Simulation summary

hybrid DFT (HSE06) gives hexagonal Hf6MnAsP (space group P-6) a theoretical bandgap energy of 0.00 eV.
DFT-PBEsol gives orthorhombic MnFe2Ga (space group Immm) (remark: without LO-TO splitting) a highest optical phonon frequency at Γ of 323 cm-1.
vdW-DF2 gives the neutral V_Pd defect (site 2 of 3) in tetragonal Ba2Pd4AuSb3 (space group P-4m2) (supercell size: 30 atoms, reference: pure elements) (remark: doubtful: it includes the strain energy of another functional's geometry) an E_form of 0.37 eV.
optB86b-vdW predicts that tetragonal ScRu4Sn6 (space group I-42m) (remark: doubtful: it includes the strain energy of another functional's geometry) has an E_form of -0.26 eV atom⁻¹.
hybrid DFT (HSE06) gives the (11-20) face of O3-NaCoO2 (7.2 Å thin film) a magnetic moment per atom of 0.40 Bohr magnetons per atom.
DFT (r2SCAN) predicts that the Ni_Nb defect in trigonal Mg3Nb6O11 (space group P-3m1) (1 of 12 replaced) has a unit-cell parameter a of 6.039 Å, a length of lattice vector c of 7.429 Å and a change in average atomic volume of -0.496 %.
HSE03 gives the I_S defect (site 6 of 7) in monoclinic Ta3WS7Se (space group Cm) (1 of 21 replaced) an average DOS within approximately ±0.4 eV of the Fermi level of 0.432 states/eV per atom.
DFT-PBEsol gives the Eu_Sr defect in trigonal SrCaAu2Sn2 (space group P-3m1) (1 of 6 replaced) a substitutional energy of -0.04 eV.